Simulation summary

Within PBEsol, BaIrGeO$_6$ in P312 (remark: not the ground state; doubtful; without LO-TO splitting) is found to have a highest phonon wavenumber at q = 0 (without LO–TO splitting) of 694 cm⁻¹. Within PET-MAD-S 1.6 (machine-learned potential), Cs$_2$PtH$_4$ in I4/mmm is found to have a C$_{11}$ of 13.15 GPa, a C$_{12}$ of 13.68 GPa, a C$_{13}$ of 10.49 GPa, a C$_{33}$ of 27.98 GPa and a C$_{44}$ of 6.59 GPa. Within AM05, Sr2Sn4Te5S in C2/m (remark: doubtful: the cell and its end members may not have kept one structure) is found to have a ΔH$_{mix}$ relative to SrSn$_2$Te$_3$ (Immm) and SrSn$_2$S$_3$ (Immm) of 13.57 meV per atom. Within r2SCAN, Cu2Sb-type MnAlGe in P4/nmm (+1% uniaxial strain along [001]) is found to have a cell parameter a of 3.849 angstrom, a c-axis lattice parameter of 6.037 angstrom, a ρ of 5.739 g/cm^3, a nearest-neighbor distance averaged over all atoms of 2.536 angstrom, a smallest first-neighbour distance of manganese of 2.570 angstrom and a maximum first-shell bond length around manganese of 2.722 angstrom. Measurements on unstrained MnAlGe (tetragonal, P4/nmm) find a = 3.91, c = 5.943 Å (X-ray diffraction) and a density of 5.65 g/cm³. Within r2SCAN, Li2PtO3 in C2/m (at 10 GPa) is found to have a lowest zone-centre optic mode frequency (negative when imaginary) of 165.0 cm⁻¹, an average electronic part of the relative permittivity of 5.089 and a long-wavelength refractive index n$_∞$ averaged over polarisation directions of 2.256. ordered HgS$_{0.75}$Se$_{0.25}$ in P3m1 was studied in PET-MAD-S 1.6 (machine-learned potential), where its C$_{44}$ equals 10.63 GPa, its Poisson's ratio (Voigt–Reuss–Hill average) equals 0.386, its polycrystalline longitudinal sound velocity equals 3.022 km/s, its transverse wave speed c$_T$ in a polycrystalline solid equals 1.301 km/s and its Θ$_D$ (elastic) equals 145.8 K. Ru$_2$CuAl in P4/mmm was studied in PBEsol, where its mean atomic volume equals 12.8 Å^3/atom. Within PBEsol, Y$_2$ScN$_2$ in Cm is found to have a polycrystalline longitudinal sound velocity of 6.063 km/s, a transverse wave speed c$_T$ in a polycrystalline solid of 3.394 km/s and a Θ$_D$ (elastic) of 441.2 K.